crystal & space group & system & functional & formation energy [eV/atom] \\
\hline
Cu2PtZrO5 & #5 & - & r²SCAN & -1.49 \\
TiMnAs & #62 & - & r²SCAN & -0.76 \\
Ca5Fe2(CO3)8 & #1 & - & r²SCAN & -2.06 \\
Ba3GaTiN4 & #14 & - & r²SCAN & -0.98 \\
ScAl2Mo3O9 & #147 & - & r²SCAN+U & -2.71 \\
RbTiCdAs2 & #65 & ISPIN = 1 & r²SCAN & -0.66 \\
CuCo3O4 & C2/m & - & r²SCAN+U & -1.11 \\
Co2PdPtGe2 & Amm2 & - & PBEsol & -0.23 \\